Computed values

* ScTiPd2 (P4/mmm): GGA-PBEsol near-Fermi-level density of states (DOS, window half-width ≈ 0.4 eV) 1.144 states/eV per atom
* Hf2Cr3Si (P63/mmc): r2SCAN+SOC near-Fermi-level density of states (DOS, window half-width ≈ 0.4 eV) 0.862 states/eV per atom
* Ag7 Pd3 (P-1): r²SCAN near-Fermi-level density of states (DOS, window half-width ≈ 0.4 eV) 0.274 states/eV per atom
* Ca1 La2 Zn3 (P4/mmm), neutral Ca vacancy, 24-atom cell: HISS near-Fermi-level density of states (DOS, window half-width ≈ 0.4 eV) 0.627 states/eV per atom
* Al4 Pt1 Ru1 (R-3m), Si replacing Al (4-fold site), 1 in 16: GGA-PBEsol near-Fermi-level density of states (DOS, window half-width ≈ 0.4 eV) 0.436 states/eV per atom
* Ni5 Si1 (Pmmn): MS-PBEl near-Fermi-level density of states (DOS, window half-width ≈ 0.4 eV) 0.839 states/eV per atom, spin polarization near the Fermi level -36.80 %, highest spin magnetic moment among all atomic sites 0.459 μ_B
* O1 S2 Se3 Sn4 Te2 (Pm): r2SCAN+rVV10 near-Fermi-level density of states (DOS, window half-width ≈ 0.4 eV) 0.213 states/eV per atom
* Ti8CO4 (P-4m2): LDA near-Fermi-level density of states (DOS, window half-width ≈ 0.4 eV) 0.674 states/eV per atom
* Au1 Mg8 Rh2 (P-1): WC near-Fermi-level density of states (DOS, window half-width ≈ 0.4 eV) 0.353 states/eV per atom
* Ag1 F6 Pd1 Rb2 (I4/mmm), neutral Ag interstitial, 30-atom cell: v2-sregTM near-Fermi-level density of states (DOS, window half-width ≈ 0.4 eV) 0.206 states/eV per atom
* beta1-Cu3Al (Fm-3m), Ga substituting for Al, 1 in 8: HSE12 near-Fermi-level density of states (DOS, window half-width ≈ 0.4 eV) 0.213 states/eV per atom
* lead palladium oxide (Imma): LDA near-Fermi-level density of states (DOS, window half-width ≈ 0.4 eV) 0.136 states/eV per atom
* P2 S3 Sn1 Y6 (P-1), neutral H interstitial, 36-atom cell: optPBE-vdW near-Fermi-level density of states (DOS, window half-width ≈ 0.4 eV) 0.315 states/eV per atom
* Ag2 Al7 Ca1 Sr2 (C2/m), neutral Al vacancy (site 1 of 3), 36-atom cell: GGA-PBEsol near-Fermi-level density of states (DOS, window half-width ≈ 0.4 eV) 0.444 states/eV per atom
* Ir1 Ru9 (P-6m2): GGA-PBEsol (remark: doubtful: the average over energy may be far from the value at the Fermi level itself, and can even change the other way) near-Fermi-level density of states (DOS, window half-width ≈ 0.4 eV) 0.810 states/eV per atom
* Ga1 Ni2 O4 (I4_1/amd), Pt replacing Ni, 1 in 8: MS-PBEl near-Fermi-level density of states (DOS, window half-width ≈ 0.4 eV) 0.271 states/eV per atom, spin polarization near the Fermi level 95.64 %, total spin magnetic moment of the cell 12 μ_B, highest spin magnetic moment among all atomic sites 1.594 μ_B
* ordered Hf0.5Ti0.5Zn (Fm-3m), In replacing Zn, 1 in 16: HSEsol near-Fermi-level density of states (DOS, window half-width ≈ 0.4 eV) 0.378 states/eV per atom
* Co1 Fe3 Ni6 Pd2 (Pm), Cu replacing Fe (next to 9 Ni and 3 Pd), 1 in 6: HSE06 near-Fermi-level density of states (DOS, window half-width ≈ 0.4 eV) 0.295 states/eV per atom, spin polarization near the Fermi level -31.73 %, total spin magnetic moment of the cell 31.85 μ_B, highest spin magnetic moment among all atomic sites 3.575 μ_B
* C2 N2 Nb3 Ti1 (I4/mmm), neutral C antisite on the N site, 32-atom cell: r2SCAN+D3(BJ)-ATM+SOC near-Fermi-level density of states (DOS, window half-width ≈ 0.4 eV) 0.379 states/eV per atom
* Ba1 Rh6 Si4 (P-6m2), Pb replacing Si (9-fold site), 1 in 12: GGA-PBEsol near-Fermi-level density of states (DOS, window half-width ≈ 0.4 eV) 0.397 states/eV per atom
* Pt1 Ru3 (P6_3/mmc), Mn replacing Ru, 16.7% Mn: rev-vdW-DF2 near-Fermi-level density of states (DOS, window half-width ≈ 0.4 eV) 1.035 states/eV per atom, spin polarization near the Fermi level 19.26 %, total spin magnetic moment of the cell 1.839 μ_B, highest spin magnetic moment among all atomic sites 2.371 μ_B
* Hf3 S4 Te4 Zr1 (Pm): HSE06+D3(BJ) near-Fermi-level density of states (DOS, window half-width ≈ 0.4 eV) 0.101 states/eV per atom
* MgGa3 (Pm-3m), neutral Ga vacancy, 32-atom cell: HSE06 (remark: doubtful) near-Fermi-level density of states (DOS, window half-width ≈ 0.4 eV) 0.329 states/eV per atom
* Co1 Mo1 Rh1 Ru1 (Pmm2): LDA near-Fermi-level density of states (DOS, window half-width ≈ 0.4 eV) 0.894 states/eV per atom